compound & case & method & remark & result \\
\hline
bare Cu(111) & surface Cu atom (bonded to 9 Cu, and to Hf of the adsorbate; 0.3 Å below the adsorbate-free surface's top heavy atom) beside intact adsorbed HfI4, coverage 1.14 per nm² & PBEsol ΔSCF on r²SCAN+rVV10 geometries & its lab check passed, but had no case like this & E$_B$(Cu 2p3/2) (E$_F$ = 0, calibrated to one experimental line) 933.36 eV; Cu 2p3/2 BE shift from the substrate signal 0.55 eV \\
gaseous SiH2Br & name: bromosilyl radical & B2GP-PLYP-D3(BJ)//ωB97X-D3(BJ) & not checked against measurements & ionisation energy (vertical) 8.66 eV; vertical first electron affinity 1.15 eV; electron affinity E(optimized neutral) − E(optimized anion) 1.89 eV; anion VDE 2.55 eV \\
m-hafnium(IV) oxide & interstitial oxygen complexed with hafnium-site tungsten (O$_{\mathrm{i}}$–W$_{\mathrm{Hf}}$), in its lowest form at each charge & r2SCAN meta-GGA & not checked against measurements & defect relaxation volume for q = 0 -3.8 Å³; formation energy sensitivity to equibiaxial tensile strain in the (001) plane for the defect with charge 0, ∂E$_{form}$/∂ε 147 meV/%; ∂E$_{form}$/∂ε for [100] uniaxial loading with free lateral relaxation, tensile strain positive, charge 0 93 meV/% \\
gaseous NiCl2(OMe2) & name: dichloro(dimethyl ether)nickel & B2GP-PLYP-D3(BJ)//ωB97X-D3(BJ) & not checked against measurements; an electronic state is unsure & ionisation energy (vertical) 10.45 eV \\
gallium monoarsenide (GaAs) & sodium interstitial defect (Na$_{\mathrm{i}}$) & DD-RSH-CAM & a lower state may be missing; this method missed its lab check & highest stable charge state 1 e; minimum stable charge q$_{min}$ 0.00 e \\
amorphous SiO$_2$ with a surface F coverage of 4.1 nm⁻² & etch step (*O)SiF3 + ClF3(g) → *OClF2 + SiF4(g) (ClF3 breaking the last Si-O back bond; once the site has reacted with 1 HF), at the Si that starts bonded to F at 1.56, F at 1.57, F at 1.57 and O at 1.61 Å, whose 1.61 Å bond breaks, 1.45 nm² cell & rev-vdW-DF2//r²SCAN+rVV10 & not checked against measurements; one patch of a glass that a learned potential made; one site of one small amorphous model; other bonds change too; the surface is metastable, as it has a lower form & reaction energy from separated reactants to separated products -0.03 eV; E(adsorbed products) − E(separated reactants) -0.33 eV \\
CH$_3$NH(a) → CH$_2$NH(a) + H(a) on the W(110) facet & - & r²SCAN+rVV10//rev-vdW-DF2 & the same calculation in rev-vdW-DF2 missed its lab check & intrinsic activation energy of the surface step, from the adsorbed reactant 0.60 eV \\
H out-diffusion at the Al(111) surface & 2.0 H atoms/nm², from its most stable site 2.15 to 4.3 Å deep to that up to 2.15 Å deep & RPBE on rescaled rev-vdW-DF2 geometries & - & E$_a$ (overall, without ZPE) 0.31 eV \\